Computed values

- LiNiPd$_{2}$ (No. 225): DFT (r2SCAN) volume 13.1 Å³ per atom
- Li3La3TlIn2 (P-62m): DFT (r2SCAN) magnetic moment 0.00 μB per atom